## RbIrTe2(11-20) surface (No. 166), d_slab = 4.1 Å
SCAN results
remark: doubtful
electron work function: 3.43 eV

## Sr2Pd4In3Ga (P-4m2), Y substituting for Sr, 1 in 8
r²SCAN results
mean density of states in a window of roughly ±0.4 eV centred on E_F: 0.471 states/eV per atom